Q: What does LAK on r2SCAN geometries give for a Ga atom (bonded to 4 O; 3.71 Å from the defect) at an O vacancy holding one H (charge +1; as H on metal; the missing O was bonded to 3 In and 1 Ga; nearest metals Ga at 1.9 Å, In at 2.2 Å, In at 2.4 Å, In at 2.6 Å and Ga at 3.6 Å) in InGaZnO4 in the amorphous state (remark: such values missed their lab check; a learned potential made the glass)?
A: The ⁷¹Ga C_Q is 16.2 MHz.